{"compound": "bare TiN(100)", "system": "surface Ti atom (bonded to 5 N, and to S of the adsorbate; 0.1 Å below the adsorbate-free surface's top heavy atom) beside intact adsorbed SO2, coverage 0.86 per nm²", "method": "PBEsol ΔSCF on r2SCAN+rVV10 geometries", "remark": "its lab check passed, but had no case like this", "ΔE_B(Ti 2p3/2) relative to the substrate line [eV]": -0.02}
{"compound": "bare anatase-phase TiO₂ (101) substrate", "system": "surface Ti atom (bonded to 5 O, and to F of the adsorbate; 0.5 Å below the adsorbate-free surface's top heavy atom; one of 2 alike) beside reacted NF3 (split into NO (with O from the slab, with no bond to the surface) and 3 × F (on Ti)), coverage 0.86 per nm²", "method": "PBEsol ΔSCF on r2SCAN+rVV10 geometries", "remark": "its lab check passed, but had no case like this; other products may be lower; less sure for a transition metal in a compound", "ΔE_B(Ti 2p3/2) relative to the substrate line [eV]": 0.27}